Calculated properties

r²SCAN predicts that ErIrP (space group I41md) has a Wulff shape elongation of 1.14, a flatness of the Wulff construction of 1, a surface area fraction of the dominant form on the equilibrium crystal shape of 52 %, a weighted surface energy of the Wulff shape of 1.46 J m⁻², a formation energy of a 5-nanometer particle of -1.145 eV/atom and an equilibrium morphology sphericity of 0.94.
r²SCAN gives CsCl-type ZrOs a shear modulus μ of 110 GPa and an E-modulus of 283 GPa.
r²SCAN gives V3N2 (space group R-3c) a net spin moment of 0.00 μB/atom.
r²SCAN predicts that B2 LuAu (space group Pm-3m) has a ΔEf of -0.91 eV/atom.
RPBE predicts that the (130) surface of Hf3Cu2Ge3 (space group Cmcm) (remark: on (130), with the saddle 0.91 eV below the gas) has a RPBE activation energy for CO₂ dissociation from the gas phase of 0.00 eV.
G0W0 with the Bethe-Salpeter equation (from r2SCAN) gives YAsO₃ (space group No. 11) (remark: estimated for the indirect exciton, with the direct one at 4.19 eV) a calculated optical gap E_opt from G_0W_0 plus the Bethe-Salpeter equation of 4.09 eV.
r²SCAN gives the (116) facet of MnNi₂ (space group No. 141) (remark: on (116), next to Mn and Ni) a r2SCAN dissociative adsorption energy of H₂O (adjacent fragments) of -1.44 eV.
r²SCAN predicts that the (310) surface of Mg4As2S (space group I-42d) (remark: perhaps lowered by a distortion) has a surface energy σ of 0.64 J m⁻².